Computed values

## α-cristobalite SiO2(101) with 4.9 single silanols per nm², band of the Si-O stretch of OH bonded to Si (mixed with the motion of the slab's own bonds; the higher in wavenumber of 2 such; one mode per cell) at the reacting site after the step O-SiH2I* + H2O → O-SiH2(OH)* + HI (earlier: SiH2I2 binds at O-H and loses I as HI), 1.6 nm² cell
PBEsol results
remark: not checked against measurements; the product may have lower forms
IR intensity per cell from the dynamic dipole normal to the surface: 63 km/mol

## clean Si(001)-(2×1) surface, band of the Si-H stretch of SiH2 bonded to two Si (2 modes per cell) at the reacting site after the step Si2H6(g) → Si2H5* + H* (at the two atoms of one dimer (bare Si and bare Si)), 2.4 nm² per periodic cell
rev-vdW-DF2 results
remark: not checked against measurements; the product may have lower forms
IR intensity per cell from the dynamic dipole normal to the surface: 12 km/mol